First-principles data

formula  case  method  shortest Co-Ru distance [Å]  Bader charge of the Co solute [e]  expansion normal to the boundary, relative to the clean one [Å]
Co at the symmetric tilt GB in hcp Ru with boundary plane (20-21) and tilt axis [1-210]  substitutional (Ru replaced), solute loading 1.39 atoms per nm²  r2SCAN meta-GGA  2.33  0.14  -0.03